{"compound": "NaMgAs", "space_group": "P4/nmm", "system": "-1.5% uniaxial strain along [001]", "method": "GGA-PBE", "remark": "doubtful", "static ε_r": 19}
{"compound": "Y₃BiO₄Se₂", "space_group": "No. 38", "system": "+1% biaxial strain in the (010) plane, other dimensions held", "method": "r2SCAN+rVV10", "conduction-band effective mass [m_0]": 0.93}